Calculated properties

Compound  Symmetry  System  Functional  Result
In8As7P  F-43m  -  hybrid DFT (HSE06)  magnetic moment per atom 0.00 μ_B/atom
PaV3O6  R3  -  DFT (r2SCAN)  magnetic moment per atom 0.20 μ_B/atom
Rb2LiNbS4  Fddd  -  derived from G0W0 from HSE06  band gap increase from HSE06 to G0W0 1.13 eV
ordered Mg0.5Zn0.5TiO3  R3  -  AFQMC on the volume (with the RPA's size correction)  auxiliary-field QMC bulk modulus B 172.5 GPa; V_AFQMC 10.27 Å³/atom; volume correction ΔV/V from AFQMC 0.0 %
orthorhombic magnesium silicon nitride  Pna2_1  -  an optimally tuned hybrid (PBE-based)  offset of the lowest direct gap above the band gap, calculated with the optimally tuned hybrid 0.46 eV; optimally tuned short-range exact-exchange fraction 28.7 %; mean-square spread of the Wannier orbital chosen for optimal tuning 1.31 Å²
MgZn3S4  P-43m  (210) surface  r2SCAN+rVV10  specific surface energy 0.89 J m-2
La3NiZn3  Imm2  (001) slab, treated as non-magnetic  DFT (r2SCAN)  specific surface energy 0.60 J m-2
La3Ni2Ge2  Immm  (001) slab, treated as non-magnetic  DFT (r2SCAN)  work function 2.48 eV
Tl3MnO6  R-3  -  hybrid DFT (HSE06)  density 9.34 g cm⁻³; formation energy with respect to competing phases 52 meV atom⁻¹
TiCoRuAl  F-43m  -  DFT (r2SCAN)  density 7.53 g cm⁻³; formation energy with respect to competing phases -24 meV atom⁻¹; energy of cohesion 5.57 eV per atom
Sr3Co2O6  C2/m  -  hybrid DFT (HSE06)  formation energy from the elements -2.16 eV per atom
ZrSnO4  P2/c  (11-1) slab  DFT (r2SCAN)  specific surface energy 1.31 J m-2